Simulation summary

rev-vdW-DF2//r2SCAN+rVV10 gives adsorbed NO on rutile TiO2(110) after fluorination to 5.2 terminal plus 5.2 bridging F per nm² (non-dissociative adsorption, θ = 0.87 nm⁻²) (remark: not checked against measurements; the gap nearly closes, so it's sensitive to the cell and method; depends on the slab's thickness; the surface is metastable, as it has a lower form) an adsorbate binding energy Eb (more negative = stronger binding) of -0.52 eV. transition-state theory on rev-vdW-DF2//r2SCAN+rVV10 predicts that the reaction Ru(EtCp)2 → C14H17Ru* + H* (by C-H scission; Ru(EtCp)2 = bis(ethylcyclopentadienyl)ruthenium) at a full inhibitor layer of (dimethylamino)trimethylsilane (bound by SiMe3(NMe2) → SiC5H14N* + ½ H2; 2.0 per nm²), less one molecule per cell, on bare Co(0001) slab (in-plane cell area 1.47 nm², pressure of the gas 10 Pa) (remark: not checked against measurements; assumes that the H is carried off; the top may be a constrained point on the way into the layer; with estimated vibrations) has a log10(r_net / s⁻¹) per site at 150 °C, competing reactions neglected of 0.9, a log10(r_net / s⁻¹) per site at 250 °C, competing reactions neglected of 0.5 and a log10(r_net / s⁻¹) per site at 350 °C, competing reactions neglected of 0.2. ωB97M-V/SMD//B3LYP-D4 with no outer waters predicts that ligand exchange between [SiO(OH)3]⁻ and C3H4O4 yielding [Si(C3H2O4)(OH)3]⁻ and H2O in aqueous solution (ligand, in any protonation state: malonate) (remark: not checked against measurements, and ωB97M-V/SMD's mean absolute error on binding constants is 8.1 log units) has a log_10 K (25 °C) of 6.1 and a ΔrG° at 25 °C of -34.9 kJ/mol. ωB97M-V//ωB97X-D3(BJ) predicts that gas-phase elimination of atomic fluorine from GaOF⁺ yielding GaO⁺ (remark: not checked against measurements; unsure, as CCSD(T) disagrees) has a ΔE of dissociation at 0 K of 3.90 eV.